Computed values

When the initial uptake of (tert-butyl)phosphine with no inhibitor on Si(100)-(2×1), with one Cl on each dimer atom versus amorphous SiO2 with 4.1 OH per nm² (precursor at 10 Pa) is calculated with transition-state theory on rev-vdW-DF2//r2SCAN+rVV10 (no better than guessing on published processes) (remark: this method missed its lab check on sticking probabilities; first steps on ideal surfaces, not a film's selectivity; one patch of a glass that a learned potential made; the limits are for a further step that takes 1 s or no time; the slab has a lower form; this approach missed its lab check on selectivity; uptake on Cl-terminated Si is rough; uptake on SiO2 may be too low), the log10 relative uptake rate (Cl-terminated Si vs. SiO₂, 400 °C, lower limit) is 5.8, the log10 relative uptake rate (Cl-terminated Si vs. SiO₂, 500 °C, lower limit) is 5.1, the log10 relative uptake rate (Cl-terminated Si vs. SiO₂, 600 °C, lower limit) is 4.5, the upper bound on log10 of the ratio of the uptake rate on Cl-terminated Si to that on SiO₂ at 400 °C is 7.5, the upper bound on log10 of the ratio of the uptake rate on Cl-terminated Si to that on SiO₂ at 500 °C is 6.5 and the upper bound on log10 of the ratio of the uptake rate on Cl-terminated Si to that on SiO₂ at 600 °C is 5.8.